Computed values

According to r2SCAN molecular dynamics, one impact of a neutral 15 eV Ar atom on adsorbate-free TiN(100) (at normal incidence, trajectory 1.08 Å from the outermost N and 1.12 Å from Ti lying 0.2 Å below the top, 0 K substrate, depths referenced to the uppermost host atom, positive downward, negative above it) (remark: one trajectory, not a mean) has a kinetic energy of the impinging particle at a simulation time of 61.5 fs of 1.22 eV, a kinetic energy of the impinging particle at a simulation time of 81.2 fs of 2.93 eV, a kinetic energy of the impinging particle at a simulation time of 98 fs of 3.79 eV, a kinetic energy of the impinging particle at a simulation time of 112 fs of 3.97 eV, a kinetic energy of the impinging particle at a simulation time of 126.1 fs of 4.00 eV and a kinetic energy of the impinging particle at a simulation time of 140.1 fs of 3.98 eV.
At the r2SCAN on r2SCAN+rVV10 geometries level, an O atom (bonded to 2 Si of the surface) of reacted O2 (split into O (on Si) and O (on Ge and Si)) on bare Si0.5Ge0.5(100), with buckled dimers (p(2×2)) (coverage 0.82 per nm²) (remark: one random arrangement of the alloy; other products may be lower) shows a ground-state Bader charge of O of -1.60 e, a Bader charge of O with the core hole (hole charge included) of -0.94 e and a ΔN$_{Bader}$ of the adsorbate (core-hole state minus ground state, overestimates charge transfer) of 0.36.
At the r²SCAN level, an unsupported Ø 1.17 nm nanowire with [100] axial orientation, made of cubic gold dialuminide (AuAl$_2$) (Fm-3m) (Al$_{24}$Au$_{12}$ per period, 36 atoms in total) (remark: partly reconstructed from the ideal cut) shows a DOS at E$_F$ of 0.637 states/(eV atom).
According to rev-vdW-DF2, the reaction Ti(N(CH3)2)2Cl2* → Ti(N(CH3)2)Cl2* + N(CH3)2* on Si-terminated C54-TiSi2(111) precovered with 8.8 Cl per nm² (1.36 nm² cell) (remark: the surface itself rearranges; counts from the reactant's rearranged layer; the top may be too high, as its layer is in a higher form than the reactant's; the search may have missed a lower arrangement of the layer; may include a further rebuilding of the surface; DFT didn't follow the whole path) has a Ti-N separation at the saddle point for the dissociating bond of 3.17 Å, a TS imaginary mode frequency with a frozen slab (absolute value) of 105 1/cm, a net Bader charge of the adsorbate at the transition state of -0.74 e and a zero-point energy correction to the forward activation energy of 0.14 eV.
According to r2SCAN+rVV10, the band of the antisymmetric C-H stretch of CH2 bonded to C and three Mo (one mode per cell) at the reacting site before the step Et* → CH2=CH2* + H* (earlier: Et is adsorbed alone) on bare molybdenum (110) substrate (lateral cell size 1.1 nm²) (remark: such values missed their lab check in r2SCAN+rVV10) has a harmonic frequency ω of 2682 1/cm and a harmonic frequency with H replaced by D of 1983 1/cm.
According to r²SCAN, the (Hf$_{In}$ + V$_{Ga}$) complex in monoclinic indium gallium zinc oxide (InGaZnO$_4$) (P2/m) (cation-ordered structure, In site coordinated by 6 O, average distance 2.19 Å, total magnetic moment 1 μB for q = +1 and 2 μB for q = 0, metastable configuration for q = +1) (remark: may be a broken-symmetry spin state; one charge is never the lowest (negative U); one charge would lose its carrier to a band; from an extrapolated curve; such barriers missed their lab check, and real ones can be far lower) has an electron capture barrier E$_b$ (classical, CCD, initial charge state q = +1) of 1.66 eV, a Marcus activation energy for electron capture by the defect in charge state +1 of 1.98 eV and a ΔE$_b$ for h⁺ capture (Marcus), initial charge state 0 of 0.16 eV.
At the rev-vdW-DF2 level, an ordered monolayer of the phosphonic acid C7H9O3P (R-PO(OH)2 → RPO3H* + H*, R = benzyl, H* on a surface anion) on adsorbate-free AlN(10-10) (surface density 2.59 molecules per nm², 2 in each cell) (remark: this kind of calculation missed its lab check; protons moved, so the layer isn't quite the equation's product) shows a ML thickness (top atom of uncoated substrate to top atom of film, leaving out H) of 5.2 Å.
At the r2SCAN on HSE06 geometries level, a Ta$_{Ti}$ center in rutile titanium(IV) oxide (charge 0, spin 1/2, about C2v symmetry, nucleus: O with 3 Ti at 1.86 to 2.03 Å, 2.03 Å from the atom with the most spin, mean of 2 alike, the lower in isotropic coupling's size of 2 such) (remark: the defect's images may have set the spin's place) shows a Voronoi spin population of the atom of 0.009 electrons.
At the r²SCAN level, the (N$_{O}$ + H$_{i}$) complex in monoclinic gallium sesquioxide (3-coordinate O site, mean O–Ga bond length 1.91 Å, spin-only moments 1 μB (charge +3) and 0 μB (charge +2), charge +2 in a higher-lying local minimum) (remark: the pair isn't bound at some charges; such energies were too low in their lab check) shows a vertical optical emission energy, conduction band to defect, charge +3 before capture of 0.62 eV.
According to GGA-PBEsol, magnesium diffusion in the Rh lattice (remark: the same calculation in r2SCAN missed its lab check) has an E$_m$(Mg_Rh–V_Rh) of 1.95 eV.
At the HSE06 on r2SCAN geometries level, an O atom (bonded to 1 In and 3 Ga; 3.08 Å from the defect) at an O vacancy (charge 0; the missing O was bonded to 2 In and 1 Ga; nearest metals Ga at 1.5 Å, In at 2.4 Å, In at 2.5 Å, Zn at 2.9 Å and Ga at 2.9 Å) in non-crystalline In–Ga–Zn oxide with [In]:[Ga]:[Zn] = 2:3:1 (remark: such values missed their lab check; a learned potential made the glass) shows an oxygen-17 quadrupolar coupling C_Q of -2.48 MHz.
At the HSE06 on r2SCAN geometries level, an extra Y atom in amorphous SiOₓ with x = 1.5 (charge +1, mean over cells) (remark: not checked against measurements; the glass is a bond-switching model; charge or spin leaves the guest in some cells; a lower path may be missing; the glass settles at the lowest site, which raises the barrier) shows a migration barrier over 10 Å from the lowest-energy site of 2.44 eV.
According to r2SCAN+rVV10//rev-vdW-DF2, SiN(CH$_2$CH(CH$_3$)(O))(CH$_3$)$_2$* on Ni(111) (remark: the same calculation in rev-vdW-DF2 missed its lab check) has a formation energy with respect to gaseous CH$_4$, H$_2$O, NH$_3$, SiH$_4$ and H$_2$ of 2.82 eV.
According to HSE, an O vacancy near the interface of HfO$_2$/SiO$_2$ on Si(001) (1.8 Å from the second SiO$_2$/HfO$_2$ interface, numbered 3, into amorphous HfO$_2$, 3 Hf bonded) (remark: one site in one model) has a total spin magnetisation in charge state +2 of 0.00 μ_B and a d(Hf–Hf), shortest across the vacancy in the +2 charge state of 3.49 Å.
At the rev-vdW-DF2 level, CH$_3$CCHCCH$_2$ adsorbed on Al/Cu-terminated η2-CuAl (001) (b < c < a axis convention) shows a shortest C-Al distance (adsorbate C, surface Al) of 1.99 Å and a longest carbon-carbon bond length in the adsorbate of 1.50 Å.
At the r2SCAN+rVV10 level, the reaction O-H* + AlMe3 → O-AlMe2* + CH4 (first ligand exchange) on hydroxylated monoclinic HfO$_2$(-111) with 2.3 terminal OH, 2.3 bridging OH and 2.3 H$_2$O per nm² (1.31 nm² slab cell) shows a net Bader charge of the reacting H atom at the saddle point of 0.46 e, a net Bader charge of the reacting Al atom at the saddle point of 2.44 e and a net Bader charge of the reacting C atom at the saddle point of -0.67 e.